r2SCAN+rVV10 run on hexagonal C(0001)/rhombohedral perovskite CsGeI₃(112̄0) interface (remark: this method failed a lab check: work of separation) finished: interfacial work of separation = 0.136 J/m2
r2SCAN+rVV10 run on P4mm BaTiO3(110) on P63/mmc AgAlO2(10-10) finished: interfacial work of separation = 0.789 J/m2, minimum atom–atom distance between film and substrate = 1.98 Å, interface dipole (ID) = -1.20 eV
r2SCAN+rVV10 run on palmierite-type Sr₃V₂O₈(0001)/rhombohedral Al₂O₃(0001) interface finished: interfacial work of separation = 2.01 J/m2, minimum atom–atom distance between film and substrate = 1.80 Å, interface dipole (ID) = -1.79 eV
r2SCAN+rVV10 run on hexagonal BN(0001)/α-CaF₂(111) interface finished: interfacial work of separation = 0.281 J/m2, minimum atom–atom distance between film and substrate = 2.93 Å, interface dipole (ID) = -0.247 eV